We ran r²SCAN+rVV10 on a single layer of NbOI2-type TiOF2 (structure relaxed starting from a polar configuration) (remark: not checked against measurements; the polar form is unstable; another form is lower than the polar one) and found that its thickness measured from the bottom atomic plane to the top atomic plane is 2.48 Å, its 2D polarisation P_∥ parallel to the layer is 237 pC/m and its metal-ion effective charge averaged over its polar off-centering is 9.2 e.
We ran r²SCAN+rVV10 on a CuInP2S6-type monolayer of CuLaP2S6 (relaxed from a polar start, dipole pointing down) (remark: not checked against measurements; another form is lower than the polar one) and found that its thickness measured from the bottom atomic plane to the top atomic plane is 3.38 Å, its 2D sheet polarization normal to the plane (positive toward the top) is -0.360 pC/m and its electrostatic potential difference (top vacuum minus bottom vacuum) is -0.041 V.